TASK predicts that the (100) surface of monoclinic As2 Cd1 (space group #14) (9.6 Å film) has a calculated smallest valence-to-conduction band gap at the same k-point of 1.233 eV.
r2SCAN meta-GGA predicts that a (100) film of TiPt8 (about 8 Å thick, with Ni for the outermost Pt) (remark: doubtful) has a work function of 4.4 eV.
HSE06 hybrid DFT gives orthorhombic Mg1 Pd1 Sr1 (space group #62) (remark: doubtful: it includes the strain energy of another functional's geometry) an enthalpy of formation of -0.6 eV per atom.
r2SCAN meta-GGA predicts that Au substituting for Co in CoGaGe (space group P4/nmm) (1 in 8) has an electronic density of states near the Fermi level (within about 0.4 eV) of 0.293 states/eV per atom, a degree of spin polarisation around EF of 8.21 %, a total spin magnetic moment of the cell of 5.723 μB and a maximum spin magnetic moment on a single atom of 0.996 μB.
r2SCAN+rVV10 predicts that rhombohedral La1 N2 Zr1 (space group #166) has an electronic density of states near the Fermi level (within about 0.4 eV) of 0.269 states/eV per atom.
HSE06 hybrid DFT gives a Si_Ge center in tetragonal Ge1 Se2 (space group #122) (1 in 16) a substitutional energy of -0.6 eV.
DFT (PBEsol) predicts that the (100) surface of tetragonal Cd1 O3 Zn2 (space group #119) (9.9 Å film) has a surface energy γ of 0.9 J m⁻².
DFT (PBEsol) gives the (11-20) surface of rhombohedral Al4 As4 Se1 Zn1 (space group #160) (6.0 Å film) a surface energy γ of 0.8 J m⁻².
HSE06 hybrid DFT predicts that monoclinic Cs2 I4 In1 Rb1 (space group #10) has a calculated max. energy gap near EF of 3.700 eV and a calculated gap between the highest occupied and lowest unoccupied levels of 3.700 eV.
r2SCAN+rVV10 gives a Bi_Se center (next to 1 Ta and 2 W) in orthorhombic Nb1 Se8 Ta2 W1 (space group #25) (1 in 16) a length of lattice vector a of 3.409 angstrom, a lattice parameter b of 13.22 angstrom, a length of lattice vector c of 5.907 angstrom, an average of the 3 shortest interatomic distances from the doping site of 2.933 angstrom and an atomic volume change ΔΩ/Ω0 of 1.088 %.
r2SCAN+SOC predicts that the (11-20) surface of rhombohedral As4 B1 Ga4 Sb1 (space group #160) (7.9 Å film) (remark: doubtful: it includes the strain energy of another functional's geometry) has a surface energy γ of 0.5 J m⁻².
vdW-DF3-opt2 predicts that the (110) surface of cubic Mo1 Ta3 (space group #225) (4.6 Å film) has a work function of 4.7 eV.
HSE06 hybrid DFT gives orthorhombic Ag4 Cu1 In1 (space group #38) (remark: doubtful: it includes the strain energy of another functional's geometry) an enthalpy of formation of 0.0 eV per atom.
mBEEF predicts that a Bi_Hg center in tetragonal Hg1 K2 Se4 Sn1 (space group #121) (1 in 4) (remark: doubtful: a missing or small moment may come from starting with too little spin, or none) has a calculated gap between the highest occupied and lowest unoccupied levels of 0.000 eV.
HISS gives the (101) surface of tetragonal Al1 Sb2 Ti5 (space group #140) (9.2 Å film) a calculated energy band gap of 0.0 eV.
PBEsol+DMFT predicts that a neutral V_Sn center in hexagonal C2 In1 Sn1 Ti4 (space group #187) (32-atom cell) has a largest long-lived d-shell local moment in the paramagnetic state of 0.128 μB and a maximum short-time (τ = 0) d-shell moment of 1.574 μB.